r²SCAN+rVV10 predicts that cubic sodium selenoantimonate has a net spin moment of 0.00 μ_B/atom.

r²SCAN+rVV10 predicts that D022 TaAl3 (I4/mmm) has a net spin moment of 0.00 μ_B/atom.

r2SCAN gives alpha-sodium thiophosphate a net spin moment of 0.00 μ_B/atom.

r²SCAN+D4 predicts that cadmium chloride (Pnnm, no. 58) has a net spin moment of 0.00 μ_B/atom.

r2SCAN gives LuOsB4 (Cmmm, no. 65) a net spin moment of 0.00 μ_B/atom.

r2SCAN gives AcB4O6N (Pmn21, no. 31) a net spin moment of 0.00 μ_B/atom.

r2SCAN gives ScCoNi (R3m) (remark: the magnetic order is undecided) a net spin moment of 0.40 μ_B/atom.

r²SCAN+rVV10 gives NaC3 (P63/mmc, no. 194) a net spin moment of 0.00 μ_B/atom.

r2SCAN predicts that C15 ZrV2 (remark: the magnetic order is undecided) has a net spin moment of 0.00 μ_B/atom.

r²SCAN+D4 predicts that ordered GeTe0.5Se0.5 (Pm, no. 6) has a net spin moment of 0.00 μ_B/atom.

r2SCAN gives K2ZrTeO6 (Fm-3m, no. 225) a net spin moment of 0.00 μ_B/atom.

r2SCAN gives AgScS2 (Cm, no. 8) a net spin moment of 0.00 μ_B/atom.

PBE predicts that CeRh2Si2 (I4/mmm, no. 139) has a net spin moment of 0.12 μ_B/atom.

r2SCAN gives orthorhombic calcium metagermanate perovskite a net spin moment of 0.00 μ_B/atom.

r2SCAN gives CrFeSb4 (P2/m) a net spin moment of 0.00 μ_B/atom.

r2SCAN gives CaRu6SiP3 (P-6m2) a net spin moment of 0.00 μ_B/atom.

r2SCAN gives LaGaSi (I41md) a net spin moment of 0.00 μ_B/atom.

r2SCAN predicts that Li5HO2 (Imm2, no. 44) has a net spin moment of 0.00 μ_B/atom.

r²SCAN+rVV10 gives AcPd2Pb (Fm-3m, no. 225) a net spin moment of 0.00 μ_B/atom.

r²SCAN+rVV10 gives LuI2 (P-3m1, no. 164) a net spin moment of 0.00 μ_B/atom.

r2SCAN predicts that D022 TaPd3 (I4/mmm, no. 139) has a net spin moment of 0.00 μ_B/atom.

r2SCAN gives Eu2NF2 (P4/nmm, no. 129) (remark: the magnetic order is undecided) a net spin moment of 2.60 μ_B/atom.

r2SCAN predicts that AlWO4F (C2/c) has a net spin moment of 0.00 μ_B/atom.

r2SCAN predicts that Be2SiO4 (R-3) has a net spin moment of 0.00 μ_B/atom.

r2SCAN predicts that KCuSe (P63/mmc, no. 194) has a net spin moment of 0.00 μ_B/atom.

r2SCAN gives Li3Mg2Ga3O8 (R-3m, no. 166) a net spin moment of 0.00 μ_B/atom.

r2SCAN gives Sr2Sm8S9F10 (I-4m2, no. 119) (remark: 4f moments left out) a net spin moment of 0.00 μ_B/atom.

PBE predicts that YSn2 (Cmcm, no. 63) has a net spin moment of 0.00 μ_B/atom.

r2SCAN predicts that ScUO4 (P4/mmm, no. 123) (remark: the magnetic order is undecided) has a net spin moment of 0.17 μ_B/atom.

r2SCAN gives Na2MgZnH6 (R-3) a net spin moment of 0.00 μ_B/atom.

r2SCAN predicts that La2HfSe5 (Pnma) has a net spin moment of 0.00 μ_B/atom.

PBE gives Lu2Ru (I4/mcm, no. 140) a net spin moment of 0.00 μ_B/atom.